Calculated properties

According to AM05, Cu₃Rh₂CoZr₃Si₆ (space group F222) (remark: doubtful: it includes the strain energy of another functional's geometry) has a heat of formation of -0.8 eV per atom.
At the AM05 level, Se_{P} in Co₂LaSiP (space group I4mm) (substitution level 1/5) (remark: doubtful: it includes the strain energy of another functional's geometry) shows a substitutional energy of 1.0 eV.
At the MACE-MPA-0 (machine-learned potential) level, Bi₇Ba₄Sb (space group P2/m) shows a max. Γ phonon freq. (computed cell) of 101.4 cm-1 and a ΔE_mix vs. Fd3̄m BaBi₂ and Fd3̄m BaSb₂ of 0.680 meV/atom.
According to HISS+SOC, the ordered Si₀.₅Ge₀.₂₅Sn₀.₂₅(100) surface (space group P2/m) (6.7-Å-thick slab passivated with hydrogen) has a valence band maximum below the vacuum level of 4.8 eV.
At the r2SCAN level, N_{C} (q = 0) in a sheet of CoC₄N₂H₄Cl₂ (26-atom simulation cell) shows a thickness between the outermost atoms of 4.249 Å and a maximum host-atom displacement of 0.167 Å.
According to HSE06, the Cu₄NiIr(110) surface (space group P4/mmm) (9.2 Å thin film) (remark: doubtful: it includes the strain energy of another functional's geometry) has a specific surface energy of 1.9 J/m².
According to r2SCAN, the (11-20) surface of Ir2CoZn (space group R3m) (8.1 Å film) (remark: doubtful) has a work function φ of 4.4 eV.
At the SCAN level, I substituting for Te (next to 3 Pb and 3 Sn) in Pb3SnTe4 (space group R-3m) (1 in 16) (remark: doubtful: it includes the strain energy of another functional's geometry) shows a substitutional energy of 0.2 eV.